Simulation summary

Crystal & Space group & Case & Method & Remark & Relative energy vs. the P$\bar{3}$m1 ordering with 33% heteroatomic pairs [meV atom⁻¹] \\
\hline
Sr$_2$YO$_3$ & P$\bar{3}$m1 & P3m1 atomic arrangement with 17% mixed pairs & HSE06 & doubtful: it includes the strain energy of another functional's geometry & 2.959 \\